Computed values

Calculations on hexagonal K6Na3AlSb4 (space group P63/mmc, no. 194) with r2SCAN+rVV10 (remark: without LO-TO splitting) yield a top optical phonon of 334 cm-1.
Calculations on monoclinic Mg(HSeO3)2 (space group P21/c, no. 14) with DFT-r2SCAN (remark: without LO-TO splitting) yield a top optical phonon of 2946 cm-1.
With DFT-r2SCAN, we obtain for CoGe2 (space group Cmce) (remark: without LO-TO splitting) a top optical phonon of 294 cm-1.
With DFT-r2SCAN, we obtain for tetragonal Y2MoO6 (space group P42/mnm, no. 136) (remark: without LO-TO splitting) a top optical phonon of 810 cm-1.
Calculations on triclinic Ca(PF6)F (space group P-1, no. 2) with DFT-r2SCAN (remark: without LO-TO splitting) yield a top optical phonon of 916 cm-1.
Calculations on triclinic Gd2NBr3 (space group P-1, no. 2) with r2SCAN+rVV10 (remark: without LO-TO splitting) yield a top optical phonon of 645 cm-1.
Calculations on CsPt(SO4)2 (space group P-1) with DFT-r2SCAN (remark: without LO-TO splitting) yield a top optical phonon of 1298 cm-1.
With r2SCAN+rVV10, we obtain for monoclinic AgInTeS (space group Cc, no. 9) (remark: without LO-TO splitting) a top optical phonon of 302 cm-1.
Calculations on orthorhombic MgScInSe3 (space group Cmcm, no. 63) with r2SCAN+rVV10 (remark: has imaginary modes; without LO-TO splitting) yield a top optical phonon of 368 cm-1.
Calculations on Cu2WSe4 (space group P-42m) with r2SCAN+rVV10 (remark: without LO-TO splitting) yield a top optical phonon of 306 cm-1.
Calculations on Eu2(C2O4)(HPO3)2·4H2O (space group P-1) with DFT-r2SCAN (remark: without LO-TO splitting) yield a top optical phonon of 3664 cm-1.
With DFT-r2SCAN, we obtain for cubic Co7Ir (space group Fm-3m, no. 225) (remark: without LO-TO splitting) a top optical phonon of 277 cm-1.
With r2SCAN+U, we obtain for Mn(SO2)2(AsF6)2 (space group Fdd2) (remark: without LO-TO splitting) a top optical phonon of 1347 cm-1.
Calculations on Ba2(H2PO3)2(C2O4) (space group C2/c) with r2SCAN+rVV10 (remark: without LO-TO splitting) yield a top optical phonon of 2942 cm-1.
With DFT-r2SCAN, we obtain for rhombohedral Ag6RhF12 (space group R-3, no. 148) (remark: without LO-TO splitting) a top optical phonon of 518 cm-1.
Calculations on BaIrF6 (space group R-3) with DFT-r2SCAN (remark: without LO-TO splitting) yield a top optical phonon of 616 cm-1.
Calculations on cubic MgMo2O4 (space group Fd-3m, no. 227) with PBEsol+U (remark: without LO-TO splitting) yield a top optical phonon of 603 cm-1.
Calculations on orthorhombic Zn3As2O6 (space group Pbam, no. 55) with DFT-r2SCAN (remark: without LO-TO splitting) yield a top optical phonon of 802 cm-1.
Calculations on orthorhombic CaMn2O4 (space group Cmcm, no. 63) with r2SCAN+U (remark: has imaginary modes; without LO-TO splitting) yield a top optical phonon of 727 cm-1.
With r2SCAN+rVV10, we obtain for Cu2MgGeTe4 (space group I-42m) (remark: without LO-TO splitting) a top optical phonon of 267 cm-1.
With DFT-r2SCAN, we obtain for rhombohedral RbScS2 (space group R-3m, no. 166) (remark: without LO-TO splitting) a top optical phonon of 331 cm-1.
Calculations on orthorhombic Cu3InO6 (space group Cmmm, no. 65) with DFT-r2SCAN (remark: without LO-TO splitting) yield a top optical phonon of 673 cm-1.
With r2SCAN+U, we obtain for SrCoRuO5 (space group C2/c) (remark: without LO-TO splitting) a top optical phonon of 794 cm-1.
With DFT-r2SCAN, we obtain for Ga2Al2Sb2O9 (space group Pbam) (remark: without LO-TO splitting) a top optical phonon of 890 cm-1.
With r2SCAN+rVV10, we obtain for orthorhombic K3InP2 (space group Ibam, no. 72) (remark: without LO-TO splitting) a top optical phonon of 275 cm-1.
With DFT-r2SCAN, we obtain for hexagonal BaZn(CO3)F2 (space group P63/m, no. 176) (remark: without LO-TO splitting) a top optical phonon of 1460 cm-1.
Calculations on β-Cu2P2O7 with DFT-r2SCAN (remark: has imaginary modes; without LO-TO splitting) yield a top optical phonon of 1132 cm-1.
Calculations on orthorhombic PrCrO3 with r2SCAN+U (remark: without LO-TO splitting) yield a top optical phonon of 727 cm-1.
Calculations on SrZnHf2N4 (space group Cmcm) with DFT-r2SCAN (remark: without LO-TO splitting) yield a top optical phonon of 770 cm-1.
With r2SCAN+U+rVV10, we obtain for monoclinic CoAl2Cl8 (space group C2/c, no. 15) (remark: without LO-TO splitting) a top optical phonon of 549 cm-1.
With DFT-r2SCAN, we obtain for cubic NaAsF6 (space group Fm-3m, no. 225) (remark: has imaginary modes; without LO-TO splitting) a top optical phonon of 694 cm-1.
Calculations on Y3Al5S12 (space group Ia-3d) with DFT-r2SCAN (remark: without LO-TO splitting) yield a top optical phonon of 519 cm-1.